DFT results

Na2O3Se [P63, #173] was studied in DFT (PBE), where its net spin moment equals 0.00 Bohr magnetons per atom.
InN [P63/mmc, #194] was studied in r2SCAN meta-GGA, where its net spin moment equals 0.00 Bohr magnetons per atom.